{"formula": "Mo3WSe8", "sg": "P-6m2, no. 187", "case": "+4.5% [0001]/[11-20] shear strain", "xc": "PBE0", "theoretical bandgap [eV]": 1.84}
{"formula": "In2CaP2", "sg": "P63/mmc, no. 194", "case": "using the SrIn2P2 cell parameters", "xc": "PBEsol", "theoretical bandgap [eV]": 0.30}
{"formula": "AgCl (silver chloride)", "sg": "P63/mmc, no. 194", "xc": "HSE06@PBE", "theoretical bandgap [eV]": 2.82, "experimental value": "AgCl (phase not stated): band gap 3.2 eV (50 K)"}
{"formula": "GaCs3Cl6", "sg": "Fm-3m, no. 225", "xc": "PBE+D3(BJ)", "theoretical bandgap [eV]": 3.59}
{"formula": "AlGa2Sb3", "sg": "P3m1, no. 156", "case": "(0001) in-plane biaxial strain of +1.6%", "xc": "PBEsol", "theoretical bandgap [eV]": 0.00}
{"formula": "GaS (gallium(II) sulfide)", "sg": "P-6m2, no. 187", "case": "using the GaSe cell parameters", "xc": "r²SCAN+D3(BJ)", "theoretical bandgap [eV]": 1.26, "experimental value": "unstrained GaS (P63/mmc): band gap 2.53 eV"}
{"formula": "NbSiC2", "sg": "P63mc, no. 186", "case": "under 8 GPa pressure", "xc": "PBE", "theoretical bandgap [eV]": 0.00}
{"formula": "hexagonal tungsten mononitride", "sg": "P-6m2, no. 187", "case": "+3.6% uniaxial deformation along [1-100], cell otherwise fixed", "xc": "PBEsol", "theoretical bandgap [eV]": 0.00}